monoclinic Sr3LaScN4 (space group P2_1/c); DFT (r2SCAN); volume: 19.3 Å3/atom
monoclinic Na2CoSn5 (space group C2); DFT (r2SCAN); net spin moment: 0.00 μ_B/atom
tetragonal Ra2Fe3O6(O2) (space group I-42m); hybrid DFT (HSE06); volume: 19.3 Å3/atom
orthorhombic NbMnAuSnSi (space group Pmc2_1); DFT (r2SCAN); ΔHf: -0.35 eV/atom